First-principles data

Ta2TiSiC4 (P3m1, #156); PBEsol+DMFT; largest lasting moment of a d shell in the paramagnet: 0.101 μB; largest instantaneous moment of a d shell: 1.477 μB; mass enhancement of the quasiparticles: 1.044
Mn3PtNi4 (I4/mmm); PBEsol+DMFT; largest lasting moment of a d shell in the paramagnet: 3.495 μB; largest instantaneous moment of a d shell: 3.666 μB
Y3RuGa3Ge2 (P-62m, #189); PBEsol+DMFT; largest lasting moment of a d shell in the paramagnet: 0.041 μB; largest instantaneous moment of a d shell: 1.462 μB; mass enhancement of the quasiparticles: 1.036
Ni4Sn3Sb (C2/m, #12); PBEsol+DMFT; largest lasting moment of a d shell in the paramagnet: 0.058 μB; largest instantaneous moment of a d shell: 0.967 μB; mass enhancement of the quasiparticles: 1.215